Calculated properties

With r²SCAN+rVV10, we obtain for the reaction Hf(MeCp)2Me(OMe) → Hf(MeCp)2(OMe)* + Me* (Hf(MeCp)2Me(OMe) = methoxo(methyl)bis(methylcyclopentadienyl)hafnium) on amorphous WO3 with 4.1 OH per nm² (a model of tungsten's native oxide) (1.46 nm² cell) (remark: not checked against measurements; one patch of a glass that a learned potential made) a reaction energy (from the separated reactants to the adsorbed products) of -1.95 eV.

With optB88-vdW//r²SCAN+rVV10, we obtain for the reaction RuO4 → RuO4* (between the inhibitors) at a full inhibitor layer of acetylacetone (enol) (bound by Hacac → C5H7O2* + ½ H2; 3.4 per nm²) on bare TiN(100) slab (1.78 nm² surface unit cell) (remark: not checked against measurements; other bonds change too) a reaction energy (from the separated reactants to the adsorbed products) of -2.87 eV.

Calculations on the elementary step Zn(C₂H₅)(acac)* → Zn(C₂H₅)* + acac* over the Cu(111) slab (acac: acetylacetonate) with r²SCAN+rVV10//rev-vdW-DF2 (remark: this method puts whole depositions too far uphill) yield a reaction energy (each species adsorbed separately) of 0.26 eV.

Calculations on the surface reaction BCl₂_ads → BCl_ads + Cl_ads on single-crystal Ir(111) with optB88-vdW//rev-vdW-DF2 (remark: not checked against measurements) yield a reaction energy (each species adsorbed separately) of -0.67 eV.

Calculations on SiF* → F* + Si* on Si-terminated tetragonal WSi₂(112) with optB88-vdW//rev-vdW-DF2 (remark: not checked against measurements; the surface itself rearranges) yield a reaction energy (each species adsorbed separately) of -0.65 eV.

With r²SCAN+rVV10//rev-vdW-DF2, we obtain for the reaction of adsorbed Ti(CH₃)₂ with adsorbed H to form adsorbed Ti(CH₃) and CH₄ on the Si-terminated (210) surface of TiSi (lattice constants b < c < a) (remark: this method puts whole depositions too far uphill) a reaction energy (each species adsorbed separately) of 0.34 eV.

Calculations on the formation of Mo(NH)I₄* and H* from Mo(NH₂)I₄* on the Mo/N-terminated β-Mo₂N(001) slab with optB88-vdW//rev-vdW-DF2 (remark: this method puts whole depositions too far uphill; a pose with a barely broken bond is lower; close to its periodic image, so may depend on the cell's size) yield a reaction energy (each species adsorbed separately) of 0.18 eV.

With optB88-vdW//r²SCAN+rVV10, we obtain for the reaction O-H* + MoO2Br2 → O-MoO2Br* + HBr on OH-terminated amorphous Ta₂O₅ (4.7 OH nm⁻²) (1.27 nm² surface unit cell) (remark: not checked against measurements; one patch of a glass that a learned potential made; the product isn't quite the equation's; the slab has a lower form) a reaction energy (from the separated reactants to the adsorbed products) of -1.15 eV and a reaction energy (from the separated reactants to the separated products) of -0.93 eV.

With optB88-vdW//rev-vdW-DF2, we obtain for the step in which adsorbed Ta(CH₃)₃Cl and adsorbed Al(CH₃)₂Cl₂ react to give adsorbed Ta(CH₃)₄Cl and adsorbed Al(CH₃)Cl₂ on Al-terminated Al₃Ta(110) (remark: this method puts whole depositions too far uphill) a reaction energy (each species adsorbed separately) of 0.52 eV.

Calculations on the splitting of SiH₃SiH* into SiH₃* and SiH* on the TaSi₂(101̄2) surface with silicon as the outermost layer with optB88-vdW//rev-vdW-DF2 (remark: not checked against measurements) yield a reaction energy (each species adsorbed separately) of -0.41 eV.

With rev-vdW-DF2, we obtain for CCH₂CHC* + O* -> CCHCHC* + OH* on Rh (211) (remark: not checked against measurements) a reaction energy (each species adsorbed separately) of -0.45 eV.

With r²SCAN+rVV10, we obtain for the etch step NF3(g) → F (on 1 Si) + NF2 (near the surface, with no covalent bond to it) (NF3 breaking its N-F bond) on adsorbate-free CoSi₂ (111) facet ending in a Si–Co–Si sandwich (surface unit cell of 1.10 nm²) (remark: not checked against measurements; the path was followed in a higher electronic state) a reaction energy (from the separated reactants to the product) of -2.50 eV.

With optB88-vdW//r²SCAN+rVV10, we obtain for the reaction Hf(NEtMe)4 → C12H31HfN4* + H* (by C-H scission; Hf(NEtMe)4 = tetrakis(ethylmethylamido)hafnium) at a full inhibitor layer of trimethoxy(propyl)silane (bound by Si(nPr)(OMe)3 → SiC6H15O3* + ½ H2; 1.9 per nm²) on bare Ru(0001) (1.57 nm² cell) (remark: not checked against measurements; the inhibitors move aside, over an unknown barrier) a reaction energy (from the separated reactants to the adsorbed products) of -0.44 eV.

Calculations on the reaction Al(C2H5)2(acac)* → Al(C2H5)2* + acac* on Al-terminated RuAl(100) (acac: acetylacetonate) with optB88-vdW//rev-vdW-DF2 (remark: this method puts whole depositions too far uphill) yield a reaction energy (each species adsorbed separately) of 1.66 eV.

Calculations on N(CH₃)₂(a) + H₂O(a) → HN(CH₃)₂(a) + OH(a) on a Mo(111) surface with r²SCAN+rVV10//rev-vdW-DF2 (remark: not checked against measurements) yield a reaction energy (each species adsorbed separately) of -0.44 eV.

With RPBE//r²SCAN+rVV10, we obtain for the reaction SbH3(g) → SbH2* + H* (dissociative adsorption) at two neighbouring rebonded atoms at a step's foot (bare Si and bare Si) on otherwise H-covered Si(001)-2×1 with rebonded SB steps (4.73 nm² cell) (remark: not checked against measurements) a reaction energy (from the separated reactants to the product) of -2.38 eV.

Calculations on the reaction Ru(C6H6)(chd·H)* + H2 → RuH(C6H6)(chd·H)* + H* (with that H on an atom that held the fragment, and then RuC12H16 leaves to the gas) on amorphous SiO2 with 4.1 OH per nm², carrying the product of O-H* + Ru(C6H6)(chd) → O-Ru(C6H6)(chd·H)* (1.45 nm² cell) with ωB97M-V//r²SCAN+rVV10 (remark: not checked against measurements; one patch of a glass that a learned potential made; the precursor's own reaction is doubtful; the reference surface relaxed to a lower form; the slab has a lower form) yield a reaction energy (from the separated reactants to the adsorbed products) of -0.09 eV, a reaction energy (from the separated reactants to the separated products) of 1.22 eV and a desorption energy of the gaseous product of 1.32 eV.

With rev-vdW-DF2, we obtain for the surface reaction NHNH_ads → NHN_ads + H_ads on single-crystal Ni(111) (remark: not checked against measurements) a reaction energy (each species adsorbed separately) of -0.13 eV.

With rev-vdW-DF2//r²SCAN+rVV10, we obtain for the reaction Cl* + H* → HCl(g) (recombinative desorption) at neighbouring atoms of two dimers in one row (Si-Cl and Si-H) on Si(001)-(2×1) with H on the surrounding sites and one subsurface Ga atom right under the reaction site (surface cell area 2.36 nm²) (remark: not checked against measurements) a reaction energy (to the separated products) of 2.35 eV.

With r²SCAN+rVV10, we obtain for the reaction benzotriazole → C6H4N3* + H* (by N-H scission) on OH-terminated amorphous HfO₂ (6.7 OH nm⁻²) (1.19 nm² surface unit cell) (remark: not checked against measurements; one patch of a glass that a learned potential made) a reaction energy (from the separated reactants to the adsorbed products) of -1.56 eV.

With optB88-vdW//r²SCAN+rVV10, we obtain for the reaction AcOH → C2H3O2* + H* (by C-H scission; AcOH = acetic acid) on clean C54-TiSi₂(001) (1.57 nm² surface unit cell) (remark: not checked against measurements; other bonds change too; the slab has a lower form) a reaction energy (from the separated reactants to the adsorbed products) of -0.93 eV.

With rev-vdW-DF2//r²SCAN+rVV10, we obtain for the reaction Ru(EtCp)2 → Ru(EtCp)* + EtCp* (Ru(EtCp)2 = bis(ethylcyclopentadienyl)ruthenium) at a full inhibitor layer of (dimethylamino)trimethylsilane (bound by SiMe3(NMe2) → SiC5H14N* + ½ H2; 2.0 per nm²), less one molecule per cell, on clean (0001) surface of cobalt (1.47 nm² surface unit cell) (remark: not checked against measurements) a reaction energy (from the separated reactants to the adsorbed products) of -1.55 eV.

Calculations on SiH₃SiH(ads) → SiH₃(ads) + SiH(ads) on PtSi(011) with Si termination, axes b < a < c with optB88-vdW//rev-vdW-DF2 (remark: not checked against measurements) yield a reaction energy (each species adsorbed separately) of -0.45 eV.

With rev-vdW-DF2, we obtain for SiClF₂_ads → SiClF_ads + F_ads on silicon-terminated tetragonal MoSi₂(112) (remark: not checked against measurements) a reaction energy (each species adsorbed separately) of -0.10 eV.

With r²SCAN+rVV10, we obtain for the etch step (*F)2(*O)3AlF → the surface without it + AlF3(g) (AlF3 leaving; once the site has reacted with 3 HF) on clean α-Al₂O₃(0001) (surface unit cell of 1.37 nm²) (remark: not checked against measurements; other bonds change too) a reaction energy (to the separated products) of 6.06 eV and a desorption energy of the gaseous product of 4.77 eV.

With optB88-vdW//rev-vdW-DF2, we obtain for the dissociation of adsorbed AlF₂ into adsorbed AlF and F on the Al/Co-terminated CoAl(110) surface (remark: this method puts whole depositions too far uphill) a reaction energy (each species adsorbed separately) of 0.56 eV.

Calculations on the step in which adsorbed TiCl₄ and adsorbed AlI₂ react to give adsorbed AlClI₂ and adsorbed TiCl₃ on Al-terminated Al₃Ti(110) with rev-vdW-DF2 (remark: this method puts whole depositions too far uphill) yield a reaction energy (each species adsorbed separately) of 0.29 eV.

With HSE06-D3(BJ)//r²SCAN+rVV10, we obtain for the ligand transfer F* + Sn(acac)2 → acac* + SnF(acac), which hands acac to a top Zn atom (originally bonded to 4 F and 1 O) on fluorinated wz-ZnO(101̄0), 11.9 F nm⁻² (surface unit cell of 1.34 nm²) (remark: not checked against measurements; the product has a lower form; the surface is metastable, as it has a lower form) a reaction energy (from the separated reactants to the separated products) of -0.32 eV and a desorption energy of the gaseous product of 1.78 eV.

With optB88-vdW//rev-vdW-DF2, we obtain for the reaction WCl5* + Al* → WCl4* + AlCl* on W(110) (remark: this method puts whole depositions too far uphill) a reaction energy (each species adsorbed separately) of -0.76 eV.

Calculations on the reaction Rh(acac)2* + H* → Rh(acac)* + Hacac* on Al/Rh-terminated RhAl(110) (Hacac: acetylacetone (enol), acac: acetylacetonate) with rev-vdW-DF2 (remark: this method puts whole depositions too far uphill) yield a reaction energy (each species adsorbed separately) of 0.16 eV.

Calculations on the dissociation of adsorbed CH₃CNHCH₃ into adsorbed CH₃CNHCH₂ and H on the Ni/Si-terminated NiSi(111) surface with RPBE//rev-vdW-DF2 (remark: not checked against measurements) yield a reaction energy (each species adsorbed separately) of -0.05 eV.

With r²SCAN+rVV10, we obtain for the reaction Sr-O + H2O → Sr-OH + H-O of one molecule with one Sr-O bond in amorphous phase of SrTiO₃ (one representative site: d(Sr–O) = 2.65 Å, attacked Sr neighbors 7 O, leaving O neighbors 1 Ti + 3 Sr, ∠Sr–O–X = 101°, 116°, 125° from this bond) (remark: this method missed its lab check on reaction energies; a learned potential made the glass; other bonds change too; the search is unsure in glasses with a metal) a reaction energy (from the free gas and the empty glass, negative if favourable) of -0.56 eV.